The (1 1 0) face of LiBaGaP₂ in C2/m (7.6 Å thick layer) was studied in r²SCAN+D3(BJ), where its surface formation energy equals 1.09 J/m².
A neutral Pd-on-Au antisite in La₅Pd₂Au in I4/mcm (32-atom simulation cell) was studied in HSE12s, where its electronic DOS in a window of about ±0.4 eV centered on the Fermi energy equals 0.935 states/eV per atom.
Within SevenNet-l3i5 (machine-learned potential), ZrGe3O8 in P2 is found to have a Debye temperature Θ_D from the average sound velocity of 558.9 K.
Within HSE06, a substitutional Sc impurity at the Ba site in Ba₂LaRuO₆ in P1̄ (1 out of 6) (remark: not the ground state) is found to have a theoretical electronic gap between occupied and empty levels of 0.795 eV, a M_tot per cell of 8 μ_B and a highest spin moment of any atom of 2.170 μ_B.
Ti₅WCo₄ in P4/mmm was studied in SevenNet-l3i5 (machine-learned potential), where its compression modulus equals 166 GPa.
The (0 0 1) face of FePd₅Cu₆ in Immm (17.2 Å thick layer) was studied in GAM, where its electron work function equals 4.65 eV.
La substituting for Sr in Sr2Ag4GaSn3 in C222 (1 in 6) was studied in HSE06, where its electronic DOS in a window of about ±0.4 eV centered on the Fermi energy equals 0.391 states/eV per atom.
Within HSE06, a substitutional Cd impurity at the Mn site in MnAuSe₄ in P2/m (dopant: Cd, 12.5%) is found to have a M_tot per cell of 25.44 μ_B and a highest spin moment of any atom of 3.794 μ_B.
Within r²SCAN, the (1 0 0) face of Y₄BiTe₃ in I4/mmm (15.3 Å thick layer) is found to have a mean nearest-neighbour distance of 3.051 Å, an extent of the slab's atomic coordinates along the surface normal of 13.21 Å and a shortest nearest-neighbor distance of 2.969 Å.
Within HSE06, the (0 1 0) face of InAuNiSn in C2/m (8.3 Å thick layer) is found to have an electron work function of 4.33 eV.
Within rev-vdW-DF2, a substitutional P impurity at the Te site (site 2 of 5) in La₄SbTe₇ in P4̄m2 (1 out of 14) is found to have an electronic DOS in a window of about ±0.4 eV centered on the Fermi energy of 0.218 states/eV per atom.
Within MACE-MPA-0 (machine-learned potential), ordered Sc₀.₂In₀.₈N in I4/m is found to have an enthalpy of formation of -0.16 eV/atom.
Within r²SCAN+SOC, wurtzite-stannite Ag₂ZnGeS₄ is found to have a hole eff. mass (directional harmonic avg.) of 0.595 m_0.
Au₂AgAlTe₄ in I4̄2m was studied in r²SCAN+D4+SOC, where its electronic DOS in a window of about ±0.4 eV centered on the Fermi energy equals 0.518 states/eV per atom.
Within HSE06, a neutral Mg-on-Na antisite in KNaMg2Bi2 in P4mm (24-atom cell) is found to have a theoretical electronic gap between occupied and empty levels of 0.000 eV.
Ta₂TiC₂Si in I4mm was studied in PBEsol, where its electronic DOS in a window of about ±0.4 eV centered on the Fermi energy equals 0.324 states/eV per atom.
Within HISS+SOC, the (1 1 0) face of Zr₂Pt₂AlBi in I4̄2d (8.9 Å thick layer) (remark: doubtful: it includes the strain energy of another functional's geometry) is found to have a surface formation energy of 1.83 J/m².
Within LDA, a neutral Cd-on-Te antisite (next to 4 Cd) in Cd3ZnS2Te2 in P3m1 (32-atom cell) is found to have a theoretical max. energy gap near E_F of 0.275 eV and a theoretical electronic gap between occupied and empty levels of 0.000 eV.
Within r²SCAN, the (1 1 0) face of ordered Mg₀.₇₅Zn₀.₂₅Au in P4/mmm (6.9 Å thick layer) is found to have an electronic DOS in a window of about ±0.2 eV centered on the Fermi energy of 0.267 states/eV per atom.
Within PET-MAD-S 1.6 (machine-learned potential), a substitutional N impurity at the Se site in Ta₂Se in P4/nmm (1 out of 8) (remark: doubtful: it includes the strain energy of another functional's geometry) is found to have a substitution energy of 0.05 eV.
Within mBEEF, the (0 1 0) face of FrZnI₃ in Cmc2₁ (7.4 Å thick layer) is found to have an ionisation energy of 6.36 eV.
A two-dimensional structure of MnCoTe₂ in P4̄m2 (2L) was studied in rVV10 (remark: doubtful), where its electron work function equals 4.41 eV.
Within EV93, InSnI₃ in R3̄ (remark: doubtful) is found to have an orientationally averaged electronic relative permittivity ε_r,∞ of 5.406 and a long-wavelength index of refraction (isotropic average) of 2.325.
Within r²SCAN, the (1 0 0) face of Sc₂Te in C2/m (22.5 Å thick layer) (remark: doubtful: it includes the strain energy of another functional's geometry) is found to have a surface formation energy of 0.61 J/m².